DFT results

monoclinic AlCr5V6 [C2/m], Mn-for-vanadium substitution (Mn(V)) (next to 1 Al, 7 Cr and 6 V), 1 in 12 by DFT-r2SCAN → density of states within about 0.4 eV of the Fermi level 0.798 states/eV per atom
NbO [Pm-3m], Mg substituting for Nb, 1 in 12 by r²SCAN+rVV10 → density of states within about 0.4 eV of the Fermi level 0.326 states/eV per atom